Simulation summary

Q: What does PBEsol give for the (010) surface of MnCrSb2O8 (Cmmm, orthorhombic) (d_slab = 9.9 Å) (remark: not the ground state)?
A: The magnetization M is 0.6 μ_B/atom.